{"compound": "Fe-Ir compound Fe2Ir3", "space_group": "R-3m", "method": "r2SCAN", "shear modulus [GPa]": 140, "Young's modulus [GPa]": 359}
{"compound": "Li3AlH6 (lithium aluminum hexahydride)", "space_group": "R-3", "system": "(12-32) slab", "method": "r2SCAN", "surface energy [J/m²]": 0.5}